DFT results

V4AgAlC2 (P-6m2)
functional: OFR2
remark: doubtful: it includes the strain energy of another functional's geometry
formation energy: -0.4 eV per atom

Sr4Sc4In3Ga (I4mm), ε_[110] = -2%, uniaxial
functional: PBEsol
remark: without LO-TO splitting
highest zone-center phonon frequency: 223 cm⁻¹

WO3 (P4/nmm), -2.4% biaxial strain in the (100) plane
functional: HSE06
highest zone-centre vibration of the computed cell: 1098 cm⁻¹
energy relative to the unstrained cell: 12.57 meV/atom
mean in-plane stress, positive in tension: -6.333 GPa

TiReSeTe3 (P3m1), on the lattice of TiZrSeTe3
functional: SOGGA
density of states within about 0.2 eV of the Fermi level: 0.632 states/eV per atom

BeZn5SSe5 (Pm), at 1 GPa
functional: PBEsol
lowest optical phonon at the zone centre (negative if imaginary): 48.44 cm⁻¹
mean electronic relative permittivity: 6.945
long-wavelength refractive index (mean over directions): 2.635

CaWSe4 (I41/a)
functional: r2SCAN
mean electron effective mass: 0.76 electron masses

PSeBr (R3m)
functional: HSE06+D3(BJ)
lowest optical phonon at the zone centre (negative if imaginary): 91.59 cm⁻¹

Y2MnCo2 (Immm)
functional: MACE-MPA-0 (machine-learned potential)
volume: 18 Å³ per atom

RbKMgH4 (I4mm), at 5 GPa
functional: HSE06
calculated band gap: 4.7 eV

BaPtSe6 (P-1)
functional: MS0
volume: 35 Å³ per atom

ScNi2P2 (P-3m1)
functional: r2SCAN
formation energy: -1.0 eV per atom

Ta2PtPd (Cmmm), +1.5% biaxial strain in the (001) plane, other dimensions held
functional: optB88-vdW
density of states within about 0.2 eV of the Fermi level: 0.695 states/eV per atom
mean Fermi velocity: 5.108 10⁵ m/s
mean in-plane stress, positive in tension: 7.685 GPa